Simulation summary

hybrid DFT (HSE06) run on Y₂Fe₃Al (R3̄m), neutral iron on the aluminum site, 24-atom cell, chemical potentials of the pure elements (remark: doubtful: it includes the strain energy of another functional's geometry) finished: defect formation energy = 0.8 eV
hybrid DFT (HSE06) run on Rb₂NaRhBr₆ (P3̄m1), neutral interstitial fluorine, 30-atom cell, chemical potentials of the pure elements (remark: doubtful: it includes the strain energy of another functional's geometry) finished: defect formation energy = -0.3 eV
DFT (LDA) run on Mg₂HfO₄ (I4₁/amd), neutral magnesium on the hafnium site, 28-atom cell, chemical potentials of the pure elements (remark: doubtful: it includes the strain energy of another functional's geometry) finished: defect formation energy = 8.3 eV
r2SCAN+rVV10 run on ZrTi₃Sb₂P₂ (P3m1), neutral titanium on the antimony site (next to 6 Ti), 32-atom cell, chemical potentials of the pure elements (remark: doubtful: it includes the strain energy of another functional's geometry) finished: defect formation energy = 3.9 eV
PET-OMAD-S (machine-learned potential) run on Ag₁₂Zn₃Al (P4/mmm), neutral aluminum on the silver site (site 5 of 5), 32-atom cell, chemical potentials of the pure elements finished: defect formation energy = -0.1 eV
DFT (PBEsol) run on PtAu₃ (C2/m), neutral interstitial hydrogen, 32-atom supercell, Pt-rich conditions finished: defect formation energy = 0.4 eV
SevenNet-0 (machine-learned potential) run on Ge₂Si₃ (Cm), neutral germanium vacancy defect (site 3 of 4), 30-atom supercell, Ge-rich conditions finished: defect formation energy = 2.3 eV
SOGGA run on Co₄PtAl₅ (P4/mmm), neutral cobalt vacancy defect (site 2 of 2), 40-atom cell, chemical potentials of the pure elements (remark: doubtful: it includes the strain energy of another functional's geometry) finished: defect formation energy = 1.5 eV